DFT results

| crystal | symmetry | functional | result |
|---|---|---|---|
| Al2Se2Te2Zn | #1 | r2SCAN+rVV10 and r2SCAN | effective e33 along the optimum direction 0.14 C/m2; piezoelectric coefficient d33 maximized over crystal orientation 1.7 pC/N; maximum shear piezoelectric charge constant 3.0 pC/N; hydrostatic charge coefficient dh (absolute value) 0.7 pC/N; largest longitudinal piezoelectric voltage constant 21.6 mV m/N; (k_t²)_max 0.3 % |
| Ho2Ge2O7 | P41212 | r²SCAN | effective e33 along the optimum direction 0.00 C/m2; piezoelectric coefficient d33 maximized over crystal orientation 0.0 pC/N; maximum shear piezoelectric charge constant 1.9 pC/N; hydrostatic charge coefficient dh (absolute value) 0.0 pC/N; largest longitudinal piezoelectric voltage constant 0.0 mV m/N; (k_t²)_max 0.0 % |
| O5SiTiZn | #9 | r²SCAN | effective e33 along the optimum direction 2.51 C/m2; piezoelectric coefficient d33 maximized over crystal orientation 15.3 pC/N; maximum shear piezoelectric charge constant 23.4 pC/N; hydrostatic charge coefficient dh (absolute value) 9.7 pC/N; largest longitudinal piezoelectric voltage constant 81.6 mV m/N; (k_t²)_max 15.0 % |
| Nb2O5 | P212121 | r²SCAN | effective e33 along the optimum direction 0.94 C/m2; piezoelectric coefficient d33 maximized over crystal orientation 12.3 pC/N; maximum shear piezoelectric charge constant 29.5 pC/N; hydrostatic charge coefficient dh (absolute value) 0.0 pC/N; largest longitudinal piezoelectric voltage constant 51.2 mV m/N; (k_t²)_max 3.3 % |
| arsenic pentasulfide | #43 | r2SCAN+rVV10 and r2SCAN | effective e33 along the optimum direction 0.17 C/m2; hydrostatic charge coefficient dh (absolute value) 5.8 pC/N; (k_t²)_max 4.1 %; maximum effective transverse piezoelectric coefficient e31,f 0.26 C/m2; highest figure of merit for piezoelectric energy harvesting 1.0 GPa |
| AlIn2N3 | #36 | r²SCAN | effective e33 along the optimum direction 1.38 C/m2; piezoelectric coefficient d33 maximized over crystal orientation 7.4 pC/N; maximum shear piezoelectric charge constant 9.5 pC/N; hydrostatic charge coefficient dh (absolute value) 0.8 pC/N; largest longitudinal piezoelectric voltage constant 60.7 mV m/N; (k_t²)_max 6.0 % |
| ordered CdSe0.5S0.5 | #156 | r2SCAN+rVV10 and r2SCAN | effective e33 along the optimum direction 0.42 C/m2; piezoelectric coefficient d33 maximized over crystal orientation 9.5 pC/N; maximum shear piezoelectric charge constant 15.2 pC/N; hydrostatic charge coefficient dh (absolute value) 0.2 pC/N; largest longitudinal piezoelectric voltage constant 105 mV m/N; (k_t²)_max 2.3 % |
| Tl4CdV5O15Cl | P4 | r²SCAN | effective e33 along the optimum direction 0.57 C/m2; piezoelectric coefficient d33 maximized over crystal orientation 27.0 pC/N; maximum shear piezoelectric charge constant 21.3 pC/N; hydrostatic charge coefficient dh (absolute value) 21.3 pC/N; largest longitudinal piezoelectric voltage constant 242 mV m/N; (k_t²)_max 11.4 % |
| Ba2N8Si5 | #31 | r²SCAN | effective e33 along the optimum direction 0.19 C/m2; piezoelectric coefficient d33 maximized over crystal orientation 1.0 pC/N; maximum shear piezoelectric charge constant 1.7 pC/N; hydrostatic charge coefficient dh (absolute value) 0.1 pC/N; largest longitudinal piezoelectric voltage constant 9.0 mV m/N; (k_t²)_max 0.1 % |
| LiC5H3O4N2·H2O | #1 | r2SCAN+rVV10 and r2SCAN | effective e33 along the optimum direction 0.51 C/m2; piezoelectric coefficient d33 maximized over crystal orientation 10.5 pC/N; maximum shear piezoelectric charge constant 18.0 pC/N; hydrostatic charge coefficient dh (absolute value) 4.7 pC/N; largest longitudinal piezoelectric voltage constant 283 mV m/N; (k_t²)_max 6.9 % |
| S2Sb2Te | #160 | r2SCAN+rVV10 and r2SCAN | effective e33 along the optimum direction 4.13 C/m2; piezoelectric coefficient d33 maximized over crystal orientation 114 pC/N; maximum shear piezoelectric charge constant 221 pC/N; hydrostatic charge coefficient dh (absolute value) 17.6 pC/N; largest longitudinal piezoelectric voltage constant 127 mV m/N; (k_t²)_max 8.7 % |
| BaMoO6Sb | #149 | r2SCAN+U and HSE06 | effective e33 along the optimum direction 0.04 C/m2; piezoelectric coefficient d33 maximized over crystal orientation 0.1 pC/N; maximum shear piezoelectric charge constant 2.0 pC/N; hydrostatic charge coefficient dh (absolute value) 0.0 pC/N; largest longitudinal piezoelectric voltage constant 0.5 mV m/N; (k_t²)_max 0.0 % |
| ZrTiSnO6 | P42nm | r²SCAN | effective e33 along the optimum direction 0.43 C/m2; piezoelectric coefficient d33 maximized over crystal orientation 1.2 pC/N; maximum shear piezoelectric charge constant 2.0 pC/N; hydrostatic charge coefficient dh (absolute value) 2.3 pC/N; largest longitudinal piezoelectric voltage constant 3.5 mV m/N; (k_t²)_max 0.1 % |
| FeS4Zr2 | #8 | r2SCAN and PBEsol+U | effective e33 along the optimum direction 0.80 C/m2; piezoelectric coefficient d33 maximized over crystal orientation 7.4 pC/N; maximum shear piezoelectric charge constant 14.2 pC/N; hydrostatic charge coefficient dh (absolute value) 2.8 pC/N; largest longitudinal piezoelectric voltage constant 22.4 mV m/N; (k_t²)_max 1.2 % |
| Al2Mg2N4Sr | #8 | r²SCAN | effective e33 along the optimum direction 0.62 C/m2; piezoelectric coefficient d33 maximized over crystal orientation 4.0 pC/N; maximum shear piezoelectric charge constant 8.6 pC/N; hydrostatic charge coefficient dh (absolute value) 1.0 pC/N; largest longitudinal piezoelectric voltage constant 29.5 mV m/N; (k_t²)_max 1.1 % |
| FeMn2O6Ta | #146 | r2SCAN+U and HSE06 | effective e33 along the optimum direction 2.00 C/m2; piezoelectric coefficient d33 maximized over crystal orientation 10.2 pC/N; maximum shear piezoelectric charge constant 18.6 pC/N; hydrostatic charge coefficient dh (absolute value) 6.2 pC/N; largest longitudinal piezoelectric voltage constant 41.0 mV m/N; (k_t²)_max 6.6 % |